Simulation summary

Calculations on MoReS2Te2(110) surface [Imm2, no. 44] (15.0-Å-thick slab) with r2SCAN+rVV10 yield an electron work function of 4.82 eV.

Calculations on InGa4AlN6(010) surface [Cm, no. 8] (9.8-Å-thick slab) with GGA-PBE yield a CBM depth below vacuum of 4.41 eV.

Calculations on a thin (11-20)-oriented layer of indium(III) nitride (InN) (thickness t ≈ 7 Å) with HSE06@PBE yield a calculated lowest direct band-gap energy E_dir of 1.181 eV.

With WC, we obtain for a neutral vacancy on the S sublattice in a sheet of Pt2STe (36 atoms/cell) (remark: doubtful) an electron work function of 4.54 eV.

Calculations on a neutral Hg-on-La antisite defect in LaHg2 [P6/mmm, no. 191] (supercell of 36 atoms, under mercury-rich conditions) with GGA-PBEsol yield a formation energy of -0.12 eV.

Calculations on Ca on the Sc site (site 1 of 2) in LuSc3N4 [R-3m, no. 166] (1 out of 12) with GGA-PBEsol yield an a of 3.223 angstrom, a c lattice constant of 31.53 angstrom, an average distance from the impurity site to the 6 nearest atoms of 2.357 angstrom and a per-atom volume change ΔV/V0 of 1.621 %.

Calculations on a neutral N interstitial in TiCrC2 [R-3m] (28-atom cell) with rSCAN yield an average DOS within approximately ±0.4 eV of the Fermi level of 0.424 states/eV per atom, a near-EF spin polarization of 41.19 %, a total spin magnetic moment of the cell of 10.76 μB and a maximum local spin moment of 1.961 μB.

With r²SCAN, we obtain for the neutral W self-interstitial in vacancy-ordered double perovskite Rb2WCl6 (36-atom cell, μi = μi(pure element)) a formation energy of 3.56 eV.